compound & space group & case & theory & computed E$_g$ (direct) [eV] \\
\hline
ScGaS$_3$ (scandium gallium sulfide) & P3m1 & two-dimensional crystal, 1 layer & LDA & 0.977 \\